Calculations on KLiBr2 (P4/mmm, #123) with DFT (PBEsol) (remark: doubtful: the cell and its end members may not have kept one structure) yield an energy of mixing from LiBr and KBr in the Fm-3m structure of 129.5 meV/atom.